Simulation summary

compound; case; theory; remark; energy relative to the wurtzite phase [meV per formula unit]
ZB Al₀.₆₇Sc₀.₃₃N:Be (Be on 12.5% of cation sites, compensating V_N on 4.17% of N sites); zero stress, one Al₂₆Sc₁₆Be₆N₄₆ special quasirandom structure (SQS); HSE06 on r2SCAN+rVV10 geometries; not checked against measurements; 101.8
rock-salt GaN co-doped with 8.33 at.% Ca and 8.33 at.% Ge (cation basis); zero stress, one Ga₄₀Ca₄Ge₄N₄₈ special quasirandom structure (SQS); PBEsol; the same calculation in r2SCAN+rVV10 missed its lab check; 661.5
rock salt AlN with Zn on 25% of the cation sites and Ti on 25% of the cation sites; stress-free, one quasi-random Al24Zn12Ti12N48 cell; r2SCAN; the same calculation in r2SCAN+rVV10 missed its lab check; 260.6
Y-doped zinc-blende Ga₀.₇₅Sc₀.₂₅N (16.7% of cations replaced); zero stress, one Ga₂₈Sc₁₂Y₈N₄₈ special quasirandom structure (SQS); r2SCAN+rVV10; not checked against measurements; 80.8
zinc blende AlN with Mg on 4.17% of the cation sites and Zr on 4.17% of the cation sites; stress-free, one quasi-random Al44Mg2Zr2N48 cell; HSE06 on r2SCAN+rVV10 geometries; not checked against measurements; 71.2
layered hexagonal (held flat) Al0.75Sc0.25N with Be on 6.25% of the cation sites and compensating vacancies on 2.08% of the N sites; stress-free, one quasi-random Al33Sc12Be3N47 cell; LDA; not checked against measurements; 73.5
zinc blende ZnO with Mg on 25% of the cation sites; stress-free, one quasi-random Zn36Mg12O48 cell; r2SCAN; not checked against measurements; 24.6
layered hexagonal (held flat) Al0.75Sc0.25N with Ge on 6.25% of the cation sites and compensating vacancies on 2.08% of the cation sites; stress-free, one quasi-random Al32Sc12Ge3N48 cell; r2SCAN+rVV10; not checked against measurements; 137.2